Calculated properties

Q: What does rev-vdW-DF2 give for the reaction of adsorbed TiCl₄ with adsorbed AlH₂ to give adsorbed AlH₂Cl and adsorbed TiCl₃ on Al-terminated γ-TiAl(110)?
A: The breaking Ti-Cl bond distance at the TS is 3.50 angstrom, the length of the forming Cl-Al bond in the transition state is 2.30 angstrom, the ν‡ (magnitude of the imaginary frequency, fixed slab) is 51 cm^-1, the net Bader charge on the adsorbate in the activated complex is -2.14 e and the ZPE correction to the forward barrier is -0.01 eV.

Task: estimate the rev-vdW-DF2 result for the reaction TiCpCl* → Ti(Cp)* + Cl* on N/Ti-terminated TiN(100).
Answer: breaking Ti-Cl bond distance at the TS 4.22 angstrom, ν‡ (magnitude of the imaginary frequency, fixed slab) 31 cm^-1, net Bader charge on the adsorbate in the activated complex -0.03 e and ZPE correction to the forward barrier -0.01 eV